| compound | system | theory | remark | lower limit of log10 of the uptake rate on oxidised Co over that on SiO2 (150 °C) | lower limit of log10 of the uptake rate on oxidised Co over that on SiO2 (250 °C) | lower limit of log10 of the uptake rate on oxidised Co over that on SiO2 (350 °C) | upper limit of log10 of the uptake rate on oxidised Co over that on SiO2 (150 °C) | upper limit of log10 of the uptake rate on oxidised Co over that on SiO2 (250 °C) | upper limit of log10 of the uptake rate on oxidised Co over that on SiO2 (350 °C) |
|---|---|---|---|---|---|---|---|---|---|
| wurtzite CoO(0001) with 5.7 bridging OH per nm² (a model of cobalt's native oxide) versus amorphous SiO2 with 4.1 OH per nm² | initial uptake of HfCl4 after the inhibitor butanethiol (100 Pa; a full layer wherever it stays), precursor pressure of 10 Pa | transition-state theory on HSE06-D3(BJ)//r²SCAN+rVV10 (no better than guessing on published processes) | r2SCAN+rVV10 missed its lab check on sticking probabilities; first steps on ideal surfaces, not a film's selectivity; one patch of a glass that a learned potential made; the limits are for a further step that takes 1 s or no time; the slab has a lower form; this approach missed its lab check on selectivity; uptake on oxidised Co may be too low | -37.9 | -31.6 | -27.3 | -34.2 | -28.6 | -24.7 |